Calculated properties

crystal & symmetry & case & functional & remark & result \\
\hline
cubic scandium oxide & Ia$\bar{3}$ & Na dopant on a Sc site, at the 8a Wyckoff position with 6 O nearest neighbours, average distance 2.12 Å & HSE06 & this charge state isn't settled & minimum Na–O interatomic distance in charge state +4 2.10 Å; Na dopant offset from the lattice site at q = +4 0.88 Å \\
B-Nb2O5 & C2/c & Na on Nb's site & DD-RSH-CAM & this charge state isn't settled & minimum Na–O interatomic distance in charge state +4 2.14 Å; Na dopant offset from the lattice site at q = +4 0.11 Å; minimum Na–O interatomic distance in charge state +1 2.18 Å; Na dopant offset from the lattice site at q = +1 0.31 Å; minimum Na–O interatomic distance in charge state 0 2.19 Å; Na dopant offset from the lattice site at q = 0 0.18 Å \\
ZrSiO4 & I41/amd & Na on Zr's site & DD-RSH-CAM & - & minimum Na–O interatomic distance in charge state -1 2.16 Å; Na dopant offset from the lattice site at q = -1 0.23 Å; minimum Na–O interatomic distance in charge state -3 2.26 Å; Na dopant offset from the lattice site at q = -3 0.00 Å \\